Computed values

Q: What does PW91 give for a 2D slab of GeSe?
A: The theoretical direct band gap is 1.286 eV.